Computed values

GGA-PBEsol predicts that PbHf4GeAs6 [No. 121] has a calculated band gap of 0.00 eV.